Simulation summary

We ran r2SCAN on CaGa₂Pt₅ [Immm] and found that its Ca-3d N(E_F) per eV per Ca atom is 0.14, its Pt-5d N(E_F) per eV per Pt atom is 0.28, its Ga-4s N(E_F) per eV per Ga atom is 0.065 and its Ga-4p N(E_F) per eV per Ga atom is 0.21.

When AlLaSiZn₂ [Imm2] is calculated with r2SCAN, the La-5d N(E_F) per eV per La atom is 0.36, the La-4f N(E_F) per eV per La atom is 0.13, the Zn-3d N(E_F) per eV per Zn atom is 0.008, the Al-3p N(E_F) per eV per Al atom is 0.15 and the Si-3p N(E_F) per eV per Si atom is 0.22.

We ran r2SCAN on FeHC₅O₄ [C2/m] and found that its Fe-3d N(E_F) per eV per Fe atom is 0.44, its H-1s N(E_F) per eV per H atom is 0.00, its C-2p N(E_F) per eV per C atom is 0.011 and its O-2p N(E_F) per eV per O atom is 0.010.

We ran r2SCAN on CrMn₃Na₃Se₈ [R-3m] and found that its Mn-3d N(E_F) per eV per Mn atom is 0.40, its Cr-3d N(E_F) per eV per Cr atom is 0.13 and its Se-4p N(E_F) per eV per Se atom is 0.39.